ωB97M-V//ωB97X-D3(BJ) run on gas-phase dissociation TiCl4(PH3)⁺ (in loosely held pieces) → TiCl4 + PH3⁺ (remark: not checked against measurements; DFT may falsely share the charge between the ion's pieces) finished: ΔE_diss(0 K) = 0.65 eV